Calculated properties

| Compound | Space group | System | Functional | Remark | Result |
|---|---|---|---|---|---|
| Cd1 O3 V1 | Pnma, #62 | start: r²SCAN | spin-polarised G₀W₀@r2SCAN | - | margin from the conduction edge up to the lowest empty d level by G0W0 from r2SCAN 0.08 eV |
| B2 Ba1 O6 Zr1 | R-3, #148 | - | r2SCAN+rVV10 | - | bulk modulus 102 GPa |
| Ga1 Gd1 Sn2 | P4/mmm, #123 | - | r2SCAN | - | formation energy -0.5 eV per atom |
| La2 Pt1 Zn1 | P2$_{1}$/m, #11 | - | revTPSS | - | formation energy -0.6 eV per atom |
| Ge1 Hf1 O4 | I4$_{1}$/a, #88 | - | HSE06 | - | calculated least direct gap 6.40 eV |
| Ge3 V2 Zr3 | P6$_{3}$/mcm, #193 | - | r2SCAN with spin-orbit coupling, self-consistent | - | self-consistent anisotropy constant K in r2SCAN -0.708 MJ/m³; self-consistent anisotropy energy per magnetic atom in r2SCAN -0.309 meV |
| (013) Mn1 P1 Ta1 surface | Pnma, #62 | - | r2SCAN | - | surface energy 2.1 J/m² |
| (100) B4 Ir4 Sr1 surface | P4$_{2}$/n, #86 | - | PBEsol | - | surface energy 1.6 J/m² |
| Cd2 P2 Ra1 | P-3m1, #164 | - | r2SCAN+rVV10 | - | shear modulus 34 GPa; Young's modulus 85 GPa |
| antifluorite Rh$_{2}$As | - | - | r2SCAN | - | shear modulus 80 GPa; Young's modulus 213 GPa |
| ε-TiH$_{2}$ | I4/mmm, #139 | - | derived from the RPA on formation and cohesion (on r2SCAN's orbitals) | - | formation energy per H atom by the RPA -0.672 eV |
| Al2 Ba1 O7 Sb2 | R32, #155 | - | r2SCAN | - | bulk modulus 61 GPa |
| Li3PaSe4 | P2/c | (010) surface | r2SCAN | - | ionization potential 5.8 eV |
| B2 Ga1 O6 Sc1 | R-3, #148 | - | HSE06 | - | bulk modulus in HSE06 192.9 GPa; shear modulus in HSE06 100 GPa; Young's modulus in HSE06 256 GPa |
| F6 Ge1 Ti1 | Fm-3m, #225 | - | AFQMC on the volume (with the RPA's size correction) | - | bulk modulus by AFQMC 66 GPa; volume by AFQMC 17.19 Å³ per atom; correction by AFQMC to the volume -0.1 % |
| H3 K1 Li2 O3 | P2$_{1}$/m, #11 | - | r2SCAN+rVV10 | - | net magnetic moment 0.0 μB per atom |
| B1 Mg3 N3 | P6$_{3}$/mmc, #194 | - | r2SCAN, harmonic | - | lowest optical phonon at Γ (negative if imaginary) by r2SCAN 52 cm⁻¹; highest phonon at Γ without the LO shift by r2SCAN 1848 cm⁻¹; lowest phonon among the waves that double the cell (negative if imaginary) by r2SCAN 28 cm⁻¹; most imaginary phonon (negative, or 0 if there is none) by r2SCAN -67 cm⁻¹; top of the phonon spectrum by r2SCAN 1848 cm⁻¹ |
| Sb3Se4 | C2/m | - | vdW-DF-cx | - | density 6.01 g/cm³; energy above competing phases 63 meV/atom; states at Fermi level 0.25 per eV per atom |
| (311) O8 Sr6 Zr1 surface | Fm-3m, #225 | - | r2SCAN | may be polar | surface energy 1.2 J/m² |
| Ag9 Al2 K1 | I4$_{1}$/amd, #141 | - | r2SCAN | - | formation energy 0.0 eV per atom |
| (01-12) delafossite CuScO$_{2}$ surface | R-3m, #166 | - | r2SCAN | - | ionization potential 4.8 eV |
| Nd2 Th3 | R-3m, #166 | - | r2SCAN | - | volume 33 Å³ per atom |
| In1 O8 P2 Y1 | I-4m2, #119 | - | r2SCAN | - | calculated band gap 4.1 eV |
| Ca2P2Se6 | P21/c | - | diffusion Monte Carlo on cohesion (with LDA's fixed nodes, against r2SCAN) | - | correction by diffusion Monte Carlo to the cohesive energy -0.04 eV per atom |